PBEsol ΔSCF on HSE06 geometries run on Al2O3 on SiO2 (both amorphous), Si atom (bonded to 4 O at 1.60 to 1.62 Å; 3.4 Å from the defect's centre; 4.1 Å into the amorphous SiO2 from the interface) at interstitial H (charge +1; 3.3 Å into the amorphous SiO2 from the interface) in a stack (remark: atoms' shifts narrowly missed their lab check; one small model of the interface; the frozen core made Si's shifts 12% too large in test molecules) finished: core-level Si 2p binding-energy shift (relative to the same atom without the defect) = 0.86 eV, initial-state part of the Si 2p shift (relative to the same atom without the defect) = 0.86 eV, final-state (screening) part of the Si 2p shift (relative to the same atom without the defect) = 0.00 eV
HSE06 run on N dangling bond with three Ga back bonds close to the interface of Al2O3 on (0001) GaN, 1.0 Å into the GaN from interface 2, the N face, (000-1), of GaN against Al2O3, total charge 0, reaction: N-H + H′2 → N-H′ + HH′ (remark: one path at one site in one model; not checked against measurements) finished: forward barrier = 3.20 eV, reverse barrier = 3.20 eV, reaction energy (final less initial state) = 0.00 eV
PBEsol run on a 5-atom Cu cluster on bare Ge(100), with buckled dimers (p(2×2)), lowest form found, unreacted with the surface (remark: the same calculation in r2SCAN+rVV10 missed its lab check; an atom lies within the surface; may include a change of the surface itself; includes the cost of raising sunken adatoms to the surface; rests on an intact structure that is metastable against reacting with the surface) finished: binding energy per atom against isolated adatoms (positive if bound) = -0.22 eV
LAK + Landauer transport run on bcc W Σ5 (310)[001] symmetrical tilt grain boundary containing Ta, taking the place of tungsten atoms, 6.3 solute atoms per square nanometre (remark: the same calculation in r2SCAN missed its lab check on pure metals' clean boundaries; may not be converged) finished: specific resistance added to the clean boundary's = 0.36 fΩ m², specific resistance = 1.65 fΩ m², mean electron reflection probability = 55.8 %, Landauer conductance per area = 0.3385 ×10¹⁵ S/m²
r2SCAN run on low-density a-InGaZnO4 (ρ = 5.24 g/cm³), Ga atom (bonded to 4 O; 3.50 Å from the defect) at an O vacancy with one H 3.9 Å away (charge -1; as H on metal; the missing O was bonded to 2 In and 1 Ga; the metals nearest to the vacant site are In at 1.6 Å, In at 2.0 Å, In at 2.9 Å, In at 3.5 Å and Ga at 3.5 Å) (remark: not checked against measurements; a learned potential made the glass; metals trap two of the electrons, and in HSE06 such forms are almost never as stable as charge +1; without the cell's charged background, about 0.2 eV higher per unit of positive charge; with the core hole its sign may differ) finished: initial-state Ga 1s binding-energy shift (relative to its element's mean in the defect-free film) = 0.12 eV, initial-state Ga 1s binding-energy shift (relative to the same atom without the defect) = -0.23 eV
PBEsol on r²SCAN geometries run on WN (Pm-3m, No. 221), substitutional antimony on the tungsten site (remark: not checked against measurements) finished: solution energy (against bulk Sb and bulk W) = 4.90 eV
ωB97M-V//ωB97X-D3(BJ) run on gas-phase dissociation TiCl3(hmds)⁻ → TiCl2(hmds) + Cl⁻, hmds: bis(trimethylsilyl)amido (remark: not checked against measurements) finished: dissociation energy at 0 K = 2.78 eV
PBEsol ΔSCF on HSE06 geometries run on Si4O5N2-on-silicon system with (001) substrate orientation, O atom (bonded to 2 Si at 1.61 to 1.64 Å with an angle of 147°; 2.4 Å from the defect's centre; 0.6 Å into the amorphous Si4O5N2 from the interface) at a regular Si-Si bond with added F (charge 0; spin moment 1 μB; 0.9 Å into the Si from the interface) in a stack (remark: atoms' shifts narrowly missed their lab check; one small model of the interface; a bond of the stack has broken) finished: initial-state part of the O 1s shift (relative to the mean line inside the amorphous Si4O5N2 without the defect) = -0.08 eV, final-state (screening) part of the O 1s shift (relative to the mean line inside the amorphous Si4O5N2 without the defect) = -0.72 eV
RPBE//rev-vdW-DF2 run on surface reaction CH3CH(CH3)OH_ads → CH3CH(CH3)O_ads + H_ads on Rh(111) with 9.9 × 10¹⁴ cm⁻² of preadsorbed F, periodic surface cell of 1.01 square nanometres (remark: any barrier to entering the layer is left out) finished: energy of the transition state relative to the gas-phase reactant = 1.43 eV
r2SCAN run on m-HfO2, oxygen vacancy complexed with substitutional zirconium on the hafnium site, charge state -2, at the O site coordinated by 4 Hf at 2.14–2.25 Å (remark: such values missed their lab check, which had only other elements; the ground state's spin is unsure; the frozen core may make Hf's shifts 10 to 20% too large) finished: initial-state Hf 4f binding-energy shift from the perfect crystal (one atom 2.5 Å from the defect's centre, the lower in value of 2 sorts there) = -1.11 eV, initial-state Hf 4f binding-energy shift from the perfect crystal (one atom 2.5 Å from the defect's centre, the higher in value of 2 sorts there) = -1.00 eV, initial-state Hf 4f binding-energy shift from the perfect crystal (one atom 2.6 Å from the defect's centre) = -0.70 eV, initial-state Hf 4f binding-energy shift from the perfect crystal (one atom 3.8 Å from the defect's centre) = -0.46 eV, initial-state Hf 4f binding-energy shift from the perfect crystal (one atom 4.3 Å from the defect's centre) = -0.51 eV
r2SCAN run on amorphous In-Zn oxide (In:Zn = 1:2), O atom (bonded to 2 In and 1 Zn at 2.02 to 2.12 Å), defect-free, quenched sample 6 (remark: such values missed their lab check; a learned potential made the glass) finished: quadrupole coupling C_Q of ¹⁷O = 4.51 MHz, field-gradient asymmetry η = 0.28
PBEsol on r²SCAN geometries run on RuSi (Pm-3m), dissolved Be, rich limits set by the pure elements or spontaneous vacancies, ignoring other compounds (remark: the same calculation in r2SCAN missed its lab check; may not be converged with the cell's size; this route is in doubt) finished: equilibrium activation energy of diffusion by Si vacancies, from its most stable site (Ru-rich) = 2.37 eV, equilibrium activation energy of diffusion by Si vacancies, from its most stable site (Si-rich) = 3.29 eV
r²SCAN+rVV10 run on Au on Mo's site in free-standing monolayer 2H-MoS2 (remark: such values missed their lab check) finished: transition level above valence band (+1/0) = 0.40 eV
rev-vdW-DF2 run on NH2 adsorbed on Si/Ti-terminated Ti5Si3(0001) (remark: this method missed its lab check; the program warned about an electronic state) finished: formation energy (against NH3(g) and H2(g)) = -1.58 eV
TASK run on near-interface oxygen vacancy in a-SiO2/a-InGaZnO4, structural model 2, z = 5.7 Å into amorphous SiO2, with z = 0 at interface 2 (remark: one site in one model; one charge is only metastable; includes a wider rearrangement of the stack; the same calculation in HSE06 missed its lab check) finished: transition level above valence band of amorphous InGaZnO4 (+2/+1) = 3.34 eV, transition level above valence band of amorphous InGaZnO4 (+2/0) = 2.77 eV
r²SCAN+rVV10 run on hydroxylated α-cristobalite SiO2(101) with 4.9 single silanols per nm², reaction O-CrO2Cl* + H2O → O-CrO2(OH)* + HCl (co-reactant's ligand exchange; following O-H* + CrO2Cl2 → O-CrO2Cl* + HCl; the grafted Cr is bonded to one O of the surface), 1.63 nm² simulation cell finished: length of the new Cr-O bond in the product = 1.73 Å